Computed values

Calculations on a Si atom (in C3H7ClSi; bonded to C and Cl, and to 2 O of the surface) of the adsorbed product of the step O-H* + O-Si(nPr)Cl2* → (O)2Si(nPr)Cl* + HCl (earlier: Si(nPr)Cl3 binds at O-H and loses Cl as HCl) on amorphous SiO$_{2}$ with 4.1 OH groups/nm² (coverage 0.69 per nm²) with HSE06 ΔSCF on r2SCAN+rVV10 geometries (remark: not checked against measurements; one small patch, and a learned potential made the glass; the surface is metastable, as it has a lower form; the product may have lower forms) yield a core-level Si 2p3/2 binding-energy shift (relative to Si bonded to C and 3 Cl in gaseous Si(nPr)Cl3) of -0.42 eV.

Calculations on a Si atom (bonded to 4 O) of intact adsorbed Si(OEt)4 on bare Ru(0001) (coverage 0.99 per nm²) with PBEsol ΔSCF on r2SCAN+rVV10 geometries (remark: not checked against measurements; the hole is probably overscreened in this small cell) yield a core-level Si 2p3/2 binding-energy shift (relative to Si bonded to 4 O in gaseous Si(OEt)4, after adding the adsorbate-free surface's work function) of 1.01 eV.

With r2SCAN ΔSCF on r2SCAN+rVV10 geometries, we obtain for a Si atom (bonded to 3 O and C, and to O of the surface) of intact adsorbed Si(nPr)(OMe)3 on hydroxylated ($\bar{1}$11) surface of monoclinic HfO$_{2}$ with 2.3 terminal and 2.3 bridging OH groups per nm² (coverage 0.76 per nm²) (remark: not checked against measurements) a core-level Si 2p3/2 binding-energy shift (relative to Si bonded to 3 O and C in gaseous Si(nPr)(OMe)3) of -0.05 eV, an initial-state part of the Si 2p3/2 shift (relative to Si bonded to 3 O and C in gaseous Si(nPr)(OMe)3) of 1.34 eV and a final-state (screening) part of the Si 2p3/2 shift (relative to Si bonded to 3 O and C in gaseous Si(nPr)(OMe)3) of -1.39 eV.

With r2SCAN ΔSCF on r2SCAN+rVV10 geometries, we obtain for a Si atom (in SiH3; bonded to 3 H, and to O of the surface) of the adsorbed product of the step O-H* + Si2H6 → O-SiH3* + SiH4 on hydroxylated α-Al2O3(0001), with 15.3 bridging OH per nm² (coverage 0.73 per nm²) (remark: not checked against measurements; the product may have lower forms) a Si 2p3/2 binding energy minus that of Si bonded to 3 H and Si in gaseous Si$_{2}$H$_{6}$ of -0.99 eV, an initial-state contribution to the Si 2p3/2 core-level shift relative to Si bonded to 3 H and Si in gas-phase Si$_{2}$H$_{6}$ of -0.35 eV and a final-state contribution to the Si 2p3/2 core-level shift relative to Si bonded to 3 H and Si in gas-phase Si$_{2}$H$_{6}$ of -0.64 eV.

With PBEsol ΔSCF on r2SCAN+rVV10 geometries, we obtain for a Si atom (in Cl5Si2; bonded to 3 Cl and Si) of reacted Si2Cl6 (split into Cl5Si2 (on O and Zn) and Cl (on Ga)) on bare amorphous InGaZnO4 (coverage 0.86 per nm²) (remark: not checked against measurements; one small patch, and a learned potential made the glass; other products may be lower) a Si 2p3/2 binding energy minus that of Si bonded to 3 Cl and Si in gaseous Si$_{2}$Cl$_{6}$ of -0.40 eV.

Calculations on a Si atom (in F3Si; bonded to 3 F, and to O of the surface) of reacted SiF4 (split into F3Si (on O) and F (on Mo)) on Mo(110) slab with a p(2×1) array of O adatoms in threefold-coordinated hollows (½ monolayer) (coverage 0.89 per nm²) with RPBE ΔSCF on r2SCAN+rVV10 geometries (remark: not checked against measurements; other products may be lower) yield a ΔBE(Si 2p3/2) vs. Si bonded to 4 F in gas-phase SiF$_{4}$, after adding the work function Φ of the adsorbate-free surface of -2.72 eV.

With PBEsol ΔSCF on r2SCAN+rVV10 geometries, we obtain for a Si atom (bonded to H and 3 N) of intact adsorbed SiH(NMe2)3 on bare Ir(111) slab (coverage 0.98 per nm²) (remark: not checked against measurements; at best metastable, as a reacted form is lower) a core-level Si 2p3/2 binding-energy shift (relative to Si bonded to H and 3 N in gaseous SiH(NMe2)3, after adding the adsorbate-free surface's work function) of 0.61 eV.